Calculated properties

HfSn₂SSe₅, two-dimensional structure, biaxial strain ε∥ = -0.75% by DFT-PBEsol => mean distance to the nearest neighbour 2.634 Å, height between the outermost atoms 3.303 Å, shortest distance from S to its first shell of neighbours 2.499 Å, longest distance from S to its first shell of neighbours 2.702 Å
Mo₃WS₈, two-dimensional structure, biaxial strain ε∥ = +1.6% by DFT-PBE => mean distance to the nearest neighbour 2.423 Å, height between the outermost atoms 3.096 Å, shortest distance from Mo to its first shell of neighbours 2.421 Å, longest distance from Mo to its first shell of neighbours 2.429 Å
BaNi₂As₂ (No. 12), (001) biaxial strain, ε∥ = +2%, ε⊥ = 0 by DFT-PBE => mean distance to the nearest neighbour 2.586 Å, shortest distance from Ba to its first shell of neighbours 3.490 Å, longest distance from Ba to its first shell of neighbours 4.253 Å
Sr₂TiSnO₆ (No. 123), with the lattice vectors of Ba₂TiSnO₆ by DFT-PBE => mean distance to the nearest neighbour 2.196 Å, mean distance from the Sr site to its 12 nearest neighbours 2.901 Å
tetragonal rutile tin dioxide, +3% uniaxial deformation along [001], cell otherwise fixed by DFT-PBEsol => mean distance to the nearest neighbour 2.073 Å, shortest distance from Sn to its first shell of neighbours 2.073 Å, longest distance from Sn to its first shell of neighbours 2.103 Å
AuCuBr2 (P-4m2), on the lattice of AgCuBr2 by PBE+D3(BJ) => mean distance to the nearest neighbour 2.685 Å, mean distance from the Au site to its 8 nearest neighbours 2.770 Å
ScInGa₂O₆ (No. 146), (0001) biaxial strain, ε∥ = +2.25%, ε⊥ = 0 by DFT-PBEsol => mean distance to the nearest neighbour 1.998 Å, shortest distance from O to its first shell of neighbours 1.963 Å, longest distance from O to its first shell of neighbours 2.266 Å
Ti₂HfCN₂ (No. 156), +3% uniaxial deformation along [0001], cell otherwise fixed by DFT-PBE => mean distance to the nearest neighbour 2.194 Å, shortest distance from Ti to its first shell of neighbours 2.164 Å, longest distance from Ti to its first shell of neighbours 2.248 Å
Ti₃MoSi₃Ge (No. 25), (100) biaxial strain, ε∥ = +2.4%, ε⊥ = 0 by DFT-r2SCAN => mean distance to the nearest neighbour 2.594 Å, shortest distance from Mo to its first shell of neighbours 2.604 Å, longest distance from Mo to its first shell of neighbours 2.986 Å
PbZnS₂ (No. 186), with the lattice vectors of PbZnSe₂ by rVV10 => mean distance to the nearest neighbour 2.567 Å, mean distance from the S site to its first shell of neighbours 2.484 Å
SiGe (P-6m2), on the lattice of SiSn by DFT-PBE => mean distance to the nearest neighbour 2.596 Å, mean distance from the Ge site to its 4 nearest neighbours 2.646 Å
TiSnS₄, two-dimensional structure, with the lattice vectors of ZrSnS₄ by DFT-PBE => mean distance to the nearest neighbour 2.510 Å, height between the outermost atoms 2.808 Å, mean distance from the Ti site to its 6 nearest neighbours 2.494 Å
In₂SbAsSe₃Te₃, two-dimensional structure by DFT-PBEsol => mean distance to the nearest neighbour 2.722 Å, height between the outermost atoms 6.870 Å, lattice constant a 4.087 Å, lattice constant b 7.024 Å, mean distance from the In site to its 6 nearest neighbours 2.926 Å
Ge3C (P3m1), on the lattice of Si3C by DFT-PBEsol => mean distance to the nearest neighbour 2.034 Å, mean distance from the Ge site to its first shell of neighbours 2.133 Å
CoCu₂ (No. 164), with the lattice vectors of PtCu₂ by DFT-PBE => mean distance to the nearest neighbour 2.620 Å, mean distance from the Co site to its 12 nearest neighbours 2.663 Å
TiNbGe₄ (No. 38), with the lattice vectors of TiNbSi₄ by DFT-PBE => mean distance to the nearest neighbour 2.547 Å, mean distance from the Ge site to its first shell of neighbours 2.610 Å
CuAl2-type AgIn₂, (100) biaxial strain, ε∥ = +3.6%, ε⊥ = 0 by DFT-PBEsol => mean distance to the nearest neighbour 2.954 Å, shortest distance from In to its first shell of neighbours 2.984 Å, longest distance from In to its first shell of neighbours 3.761 Å
GaAl₂N₃ (No. 36), applied [010]–[100] shear of +3% by DFT-PBEsol => mean distance to the nearest neighbour 1.896 Å, shortest distance from Ga to its first shell of neighbours 1.947 Å, longest distance from Ga to its first shell of neighbours 1.958 Å
iron(II,III) oxide (Fe₃O₄) (No. 227), (110) biaxial strain, ε∥ = +1.6%, ε⊥ = 0 by DFT-PBEsol (remark: not the ground state) => mean distance to the nearest neighbour 1.936 Å, shortest distance from O to its first shell of neighbours 1.930 Å, longest distance from O to its first shell of neighbours 1.949 Å
TiHf2NbSi4 (Pmmm), +3.6% shear strain between [010] and [001] by DFT-PBEsol => mean distance to the nearest neighbour 2.620 Å, shortest distance from Ti to its first shell of neighbours 2.578 Å, longest distance from Ti to its first shell of neighbours 2.578 Å
PdN₆H₁₂O₄ (No. 12), with the lattice vectors of NiN₆H₁₂O₄ by r2SCAN+rVV10 (remark: doubtful: the cells may be in different spin or electronic states, so their differences needn't come from the stated change) => mean distance to the nearest neighbour 1.122 Å, mean distance from the Pd site to its 6 nearest neighbours 2.192 Å
SnSSe, two-dimensional structure by DFT-PBEsol => mean distance to the nearest neighbour 2.656 Å, height between the outermost atoms 3.438 Å, lattice constant a 3.646 Å, lattice constant b 6.313 Å, mean distance from the Sn site to its 6 nearest neighbours 2.679 Å
cubic aluminum nitride (No. 216), (111) biaxial strain, ε∥ = +2%, ε⊥ = 0 by DFT-PBE => mean distance to the nearest neighbour 1.920 Å, shortest distance from N to its first shell of neighbours 1.920 Å, longest distance from N to its first shell of neighbours 1.938 Å
BaPbOS (R3m), +2% uniaxial strain along [0001], other dimensions held by DFT-PBE => mean distance to the nearest neighbour 2.768 Å, shortest distance from Pb to its first shell of neighbours 2.882 Å, longest distance from Pb to its first shell of neighbours 2.999 Å